Computed values

At the r²SCAN level, a (10-11) slab of Ti2MnFe3 intermetallic (P6_3/mmc) shows a surface energy of 2.61 J/m². According to r²SCAN, a (100) slab of niobium iron boride (Nb3Fe20B6) (Fm-3m) has a surface energy of 2.81 J/m².